First-principles data

When rhombohedral Y2InSe (R-3m, #166) is calculated with r2SCAN+rVV10, the magnetic moment is 0.00 Bohr magnetons per atom. We ran r2SCAN on monoclinic Ba7Sr8NiO16 (C2/m, #12) (remark: the magnetic order is undecided) and found that its magnetic moment is 0.06 Bohr magnetons per atom. We ran r2SCAN+rVV10 on tetragonal SnV2O6 (P42/mnm, #136) and found that its magnetic moment is 0.22 Bohr magnetons per atom. We ran HSE06+D3 on tetragonal Hg4BeSe5 (I-4, #82) and found that its magnetic moment is 0.00 Bohr magnetons per atom. When triclinic Sr3HgGa8(SeO3)16 (P1, #1) is calculated with HSEsol, the magnetic moment is 0.00 Bohr magnetons per atom. We ran r2SCAN on tetragonal ordered In0.75Al0.25As (I-42m, #121) and found that its magnetic moment is 0.00 Bohr magnetons per atom. When rhombohedral La8Ge3Te4S (R-3m, #166) is calculated with r2SCAN+rVV10, the magnetic moment is 0.00 Bohr magnetons per atom. We ran r2SCAN on tetragonal LiPrTiO4 (P4/nmm, #129) (remark: 4f moments left out) and found that its magnetic moment is 0.00 Bohr magnetons per atom. When orthorhombic Cu48AlSn15 (Fmm2, #42) is calculated with r2SCAN, the magnetic moment is 0.00 Bohr magnetons per atom. When monoclinic Mg7Zn16AlAs16 (C2/m, #12) is calculated with B3LYP, the magnetic moment is 0.00 Bohr magnetons per atom. We ran r2SCAN on hexagonal Zr4Ti3 (P63/m, #176) and found that its magnetic moment is 0.00 Bohr magnetons per atom. When elpasolite Rb2NaYF6 is calculated with r2SCAN, the magnetic moment is 0.00 Bohr magnetons per atom. We ran PBEsol on HfVGa (I4/mmm) and found that its magnetic moment is 0.00 Bohr magnetons per atom. We ran r2SCAN on rhombohedral Sm2Co5Ga2 (R-3m, #166) (remark: 4f moments left out) and found that its magnetic moment is 0.28 Bohr magnetons per atom. We ran r2SCAN on monoclinic Pd6Pt3Ga (P21/m, #11) and found that its magnetic moment is 0.00 Bohr magnetons per atom. When monoclinic Mg3WO6 (P21/c, #14) is calculated with HSE06, the magnetic moment is 0.00 Bohr magnetons per atom.